Calculated properties

Q: What does rev-vdW-DF2 give for Hf(HF)NF2 on the Hf/N-terminated (100) surface of HfN?
A: The Hf-N bond length within the adsorbate is 1.87 Å.

Task: estimate the r2SCAN result for Be on Si's site next to Cl on C's site in 4H-SiC [P63mc] (in its lowest form at each charge) (remark: its two charges lie on unlike sites or axes; not checked against measurements).
Answer: transition level above valence band (+1/0) 2.03 eV, pressure coefficient of the transition level's height above the valence band (+1/0) 8 meV/GPa and pressure coefficient of the transition level's depth below the conduction band (+1/0) -5 meV/GPa

Q: What does BEEF-vdW on rescaled rev-vdW-DF2 geometries give for the S adatom on Cu(100) (S coverage 1.7 atoms/nm², lowest-energy site) (remark: the same calculation in rev-vdW-DF2 missed its lab check on pure metals)?
A: The adsorption energy (S taken from gaseous H2S minus H2, negative if exothermic) is -1.58 eV.

Q: What does PBE0-D3(BJ)//ωB97X-D3(BJ) give for the reactant complex of the gas-phase oxidative addition Pt(acac)2 + CH3OH → PtH(CH3O)(acac)2 (singlet; acac: acetylacetonate) (remark: not checked against measurements)?
A: The enthalpy at 298 K relative to the separated reactants is -28.1 kJ/mol.

Q: What does r²SCAN-D4//ωB97X-D3(BJ) give for the gas-phase protolysis Ru(C2H5)Cp(CO)2 + CH3CH2OH → Ru(CH3CH2O)Cp(CO)2 + C2H6 (remark: the same calculation in ωB97M-V missed its lab check on transition metals' reaction enthalpies)?
A: The reaction enthalpy at 298 K is -2.7 kJ/mol.

Q: What does r2SCAN give for an O vacancy with added F near the interface of monoclinic HfO2(001) on amorphous SiO2 (5.9 Å into the monoclinic HfO2 from interface 1) (remark: one site in one model; shallow levels aren't counted)?
A: The stable charge across the gap of monoclinic HfO2 is 1 e.

Q: What does RPBE-D3//r²SCAN+rVV10 give for acetylacetone (enol) adsorbed on GaN(10-10), with one NH2 on each top Ga and one H on each top N (coverage 1.01 per nm², reacted: split into C5H7O2 (unbound) and H (on N), 1 O-H bond opened) (remark: not checked against measurements; other products may be lower)?
A: The reactive adsorption energy from the gas (negative if exothermic) is -1.22 eV.

Task: estimate the HSE06 result for an O vacancy in the interfacial region between an amorphous Al2O3 film and the ZnO(11-20) substrate (site in the amorphous Al2O3 film, 5.3 Å off interface 2, CN = 3 (Al)) (remark: one site in one model; one charge is only metastable; a nearby site is lower; a lower state of another sort isn't counted; not converged with the cell's size; a lower structure may be missing; this method missed its lab check).
Answer: transition level above valence band of amorphous Al2O3 (+2/0) 3.74 eV and transition level below conduction band of amorphous Al2O3 (+2/0) 1.69 eV

Q: What does harmonic transition-state theory on rev-vdW-DF2 give for the HCOOH* → HCO* + OH* elementary step on ruthenium (10-15) with 1.8 acac ligands per square nanometre (1.69 nm² cell, acac: acetylacetonate) (remark: this method missed its lab check on clean surfaces' barriers)?
A: The log10 of the forward rate constant in s⁻¹ (200 °C) is 9.3, the log10 of the forward rate constant in s⁻¹ (300 °C) is 10.0, the log10 of the forward rate constant in s⁻¹ (400 °C) is 10.6 and the log10 of the backward rate constant in s⁻¹ (300 °C, per site at unit coverages) is 0.6.

Task: estimate the HSE06 result for a nearest-neighbor Al_Mg–V_Mg pair in MgO (charge +1, spin 1, about C2v symmetry, nucleus: O with 5 Mg at 2.14 to 2.23 Å, with the most spin, mean of 2 alike).
Answer: isotropic ¹⁷O hyperfine coupling a -23.3 MHz, axial ¹⁷O hyperfine coupling b (A∥ = a + 2b) -59.1 MHz, quadrupole coupling eQVzz/h of ¹⁷O -14.9 MHz, field-gradient asymmetry η 0.00, net spin on the atom (in its Voronoi cell) 0.799 electrons and net s spin on the atom (in its PAW sphere) 0.012 electrons

Q: What does r²SCAN+rVV10 give for the reaction OH* + EtOH → OEt* + H2O (surface group's replacement) on hydroxylated wurtzite ZnO(0001), OH_br density = 5.6 nm⁻² (br = bridging) (cell cross-section 1.08 nm² parallel to the surface) (remark: the polar slab has an unscreened field; the saddle covers only a later part of the step)?
A: The zero-point correction to the activation barrier (from the start of the path) is -0.02 eV and the zero-point correction to the transition-state energy (relative to the separated reactants) is 0.03 eV.

Q: What does PBEsol + Landauer transport give for P substituting for Si at the (101) twin boundary in MnP-type NiSi (1.98 solute atoms per nm²) (remark: the same calculation in r2SCAN missed its lab check on pure metals' clean boundaries; a lower structure may exist; may not be converged)?
A: The specific resistance added to the clean boundary's is -0.060 fΩ m², the specific resistance is 1.54 fΩ m², the mean electron reflection probability is 49.4 % and the Landauer conductance per area is 0.3200 ×10¹⁵ S/m².